DFT results

Formula  Symmetry  Case  Theory  Remark  Result
diamond cubic silicon  Fd3̄m, cubic  Au–F complex (Au_Si–Fᵢ), +2 charge state, slightly distorted from C3v to Cs  PBEsol at r2SCAN's lattice  -  d(F–Si) at the defect (64-atom host supercell, 1 k-point) 1.638 Å
alpha-quartz silicon dioxide  P3₂21, trigonal  F–F complex (FO–FO), C1 geometry, q = 0  PBEsol at r2SCAN's lattice  the structure may be metastable in r2SCAN  shortest F–Si bond length at the defect 1.584 Å; 2nd shortest F–Si bond length at the defect 1.608 Å
4H-silicon carbide  -  F–Ti complex (FC–TiSi), 4H structure, charge state -1, defect point group C1  RPBE at r2SCAN's lattice  -  d(F–Si) at the defect 1.634 Å